Simulation summary

Crystal & Symmetry & Functional & Result \\
\hline
ScGaAl2 & P4/mmm & r²SCAN & electrical resistivity due to phonon scattering at 300 K in the direction of highest conductivity, calculated with r²SCAN 7.22 μΩ-cm; r2SCAN electrical resistivity anisotropy ratio (max/min) 1.12; phonon contribution to the electrical resistivity at 77 K (Ziman formula) 0.79 μΩ-cm; phonon-limited (1/ρ)(dρ/dT) at T = 300 K from r2SCAN 0.39 % per K; electron transport lifetime τ$_{tr}$ at 300 K (Drude model, r2SCAN) 17.3 fs; unscreened plasma frequency ω$_{p}$ from the r²SCAN functional 6.02 eV \\
TcOsAl$_{2}$ & No. 129 & r²SCAN & electrical resistivity due to phonon scattering at 300 K in the direction of highest conductivity, calculated with r²SCAN 21.02 μΩ-cm; r2SCAN electrical resistivity anisotropy ratio (max/min) 5.23; r2SCAN electron-phonon resistivity at 77 K in the Ziman approximation 3.93 μΩ-cm; phonon-limited (1/ρ)(dρ/dT) at T = 300 K from r2SCAN 0.376 % per K; electron transport lifetime τ$_{tr}$ at 300 K (Drude model, r2SCAN) 13.6 fs; unscreened plasma frequency ω$_{p}$ from the r²SCAN functional 3.53 eV \\
NbGaGe & No. 43 & r²SCAN & electrical resistivity due to phonon scattering at 300 K in the direction of highest conductivity, calculated with r²SCAN 20.17 μΩ-cm; r2SCAN electrical resistivity anisotropy ratio (max/min) 1.05; r2SCAN electron-phonon resistivity at 77 K in the Ziman approximation 2.93 μΩ-cm; phonon-limited (1/ρ)(dρ/dT) at T = 300 K from r2SCAN 0.367 % per K; electron transport lifetime τ$_{tr}$ at 300 K (Drude model, r2SCAN) 12.7 fs; unscreened plasma frequency ω$_{p}$ from the r²SCAN functional 4.33 eV \\
fluorite-type PtAl2 & Fm-3m & r²SCAN & electrical resistivity due to phonon scattering at 300 K in the direction of highest conductivity, calculated with r²SCAN 6.92 μΩ-cm; r2SCAN electrical resistivity anisotropy ratio (max/min) 1; r2SCAN electron-phonon resistivity at 77 K in the Ziman approximation 1.00 μΩ-cm; phonon-limited (1/ρ)(dρ/dT) at T = 300 K from r2SCAN 0.38 % per K; electron transport lifetime τ$_{tr}$ at 300 K (Drude model, r2SCAN) 10.6 fs; unscreened plasma frequency ω$_{p}$ from the r²SCAN functional 8.17 eV \\